B3LYP run on Pd2TeSeS2 in P2_1, #4 (remark: doubtful: it includes the strain energy of another functional's geometry) finished: enthalpy of mixing ΔH_mix from the Pca21 end members PdSeS and PdTeS = 7.500 meV/atom